{"compound": "OH-covered a-SiO2 with 4.1 OH nm⁻²", "system": "reaction O-H* + O-ZnMe* → (O)2Zn* + CH4 (later ligand exchange; following O-H* + ZnMe2 → O-ZnMe* + CH4; the grafted Zn is bonded to one O of the surface), 1.45 nm² cell", "method": "transition-state theory on RPBE//r2SCAN+rVV10", "remark": "r2SCAN+rVV10 missed its lab check on barriers; may be largely strain; one patch of a glass that a learned potential made", "log10 of the rate constant in s⁻¹ at 100 °C": -5.2, "log10 of the rate constant in s⁻¹ at 200 °C": -1.6, "log10 of the rate constant in s⁻¹ at 300 °C": 0.7, "log10 of the rate constant in s⁻¹ at 400 °C": 2.4}
{"compound": "Si0.5Ge0.5(100)-(2×1) with one Cl per dimer atom", "system": "etch step (*Si)2GeCl2 → the surface without it + GeCl2(g) (GeCl2 leaving; once the site has reacted with 1 Cl2), at a site where one Ge atom starts bonded to Cl at 2.14, Cl at 2.24, Si at 2.37, Si at 2.46 Å, 1.22 nm² cell", "method": "transition-state theory on HSE06-D3(BJ)//r2SCAN+rVV10", "remark": "r2SCAN+rVV10 missed its lab check on barriers; a lower path may exist; includes the strain of a crowded layer; one random arrangement of the alloy", "log10 of the rate constant for crossing the barrier (in s⁻¹) at 25 °C": -11.6, "log10 of the rate constant for crossing the barrier (in s⁻¹) at 250 °C": -0.8, "log10 of the rate constant for crossing the barrier (in s⁻¹) at 600 °C": 4.9}
{"compound": "NH2/H-terminated Si(100)-(2×1) (one of each per dimer, all NH2 on the same side of the dimer row)", "system": "reaction NH2* + aniline → NHPh* + NH3 (surface group's replacement), 1.18 nm² cell", "method": "transition-state theory on rev-vdW-DF2//r2SCAN+rVV10", "remark": "not checked against measurements", "log10 k for the surface reaction of the adsorbed reactant (k in s⁻¹, 100 °C)": -4.2, "log10 k for the surface reaction of the adsorbed reactant (k in s⁻¹, 200 °C)": -0.8, "log10 k for the surface reaction of the adsorbed reactant (k in s⁻¹, 300 °C)": 1.5, "log10 k for the surface reaction of the adsorbed reactant (k in s⁻¹, 400 °C)": 3.0}
{"compound": "surface-fluorinated α-Al2O3(0001), 10.2 F nm⁻²", "system": "ligand transfer F* + AlCl(CH3)2 → Cl* + AlF(CH3)2, which hands Cl to a top Al atom (originally bonded to 2 O and 2 F), 1.37 nm² cell", "method": "transition-state theory on HSE06-D3(BJ)//r2SCAN+rVV10", "remark": "r2SCAN+rVV10 missed its lab check on barriers; a higher saddle may lie on the way; a lower path may exist; the products lie above the transition state; the starting site has a lower form", "log10 k (k in s⁻¹) at 150 °C, starting from the adsorbed state": 10.4, "log10 k (k in s⁻¹) at 250 °C, starting from the adsorbed state": 10.8, "log10 k (k in s⁻¹) at 350 °C, starting from the adsorbed state": 11.0}
{"compound": "Ga-adatom-stabilized clean GaN(000-1)-(2×2) surface", "system": "reaction N2H4(g) → N2H3* + H* (dissociative adsorption; N2H3 goes to the Ga adatom and H to the N rest atom) at an adatom and the nearest rest atom (bare Ga and bare N), 1.05 nm² cell", "method": "transition-state theory on HSE06-D3(BJ)//r2SCAN+rVV10", "remark": "r2SCAN+rVV10 missed its lab check on barriers", "log10 k (s⁻¹) for barrier crossing from the adsorbed state, 700 °C": 11.1, "log10 k (s⁻¹) for barrier crossing from the adsorbed state, 900 °C": 11.4, "log10 k (s⁻¹) for barrier crossing from the adsorbed state, 1100 °C": 11.7}
{"compound": "4H-SiC(0001), with one OH on each top Si atom", "system": "reaction O-H* + MoO2Cl2 → O-MoO2Cl* + HCl (first ligand exchange), 0.98 nm² cell", "method": "transition-state theory on HSE06-D3(BJ)//r2SCAN+rVV10 with a ωB97M-V cluster correction", "remark": "r2SCAN+rVV10 missed its lab check on barriers; a higher saddle may lie on the way; on the hexagonally stacked one of this polytype's two terraces", "log10 k (s⁻¹) for barrier crossing from the adsorbed state, 300 °C": 4.9, "log10 k (s⁻¹) for barrier crossing from the adsorbed state, 400 °C": 5.7}
{"compound": "germanium (100)-(2×1) with a single chlorine on each dimer atom", "system": "etch step (*Ge)GeCl3 + *Ge-Cl → *Ge-*Ge + GeCl4(g), where the two that stay were already bonded before the step (GeCl4 leaving, with a neighbour's Cl; once the site has reacted with 2 HCl), 1.28 nm² cell", "method": "transition-state theory on r2SCAN+rVV10", "remark": "this method missed its lab check on barriers; includes the strain of a crowded layer", "log10 of the rate constant for crossing the barrier (in s⁻¹) at 25 °C": -8.9, "log10 of the rate constant for crossing the barrier (in s⁻¹) at 250 °C": 0.7, "log10 of the rate constant for crossing the barrier (in s⁻¹) at 600 °C": 5.9}